Compound, Symmetry, Functional, Heat of formation [eV/atom]
Ni2SnTe (nickel tin telluride), P-6m2, r2SCAN meta-GGA, -0.22
C13H17BrO5S, P21, r2SCAN+rVV10, -0.31
Gd-Pd-Bi compound GdPdBi, F-43m, r2SCAN+rVV10, -1.02
Sc-Zr compound Sc7Zr2, Cmcm, r2SCAN meta-GGA, 0.01
SbN9, P-1, r2SCAN+rVV10, 0.57
Mg2Ag3Sn2, Immm, r2SCAN meta-GGA, -0.05
Na4LiCl5, C2/m, r2SCAN meta-GGA, -2.08
Ba2AuN (barium gold nitride), R-3m, r2SCAN+rVV10, -0.69
YPdPtSi2 (yttrium palladium platinum silicide), P4/nmm, r2SCAN meta-GGA, -1.09
TiAgAu, P4/nmm, r2SCAN meta-GGA, -0.27
Tl3AcSc2Te6 (thallium actinium scandium telluride), C2/m, r2SCAN+rVV10, -1.14
Ni-Cu-Ga compound Ni6CuGa3, P21/m, r2SCAN meta-GGA, -0.25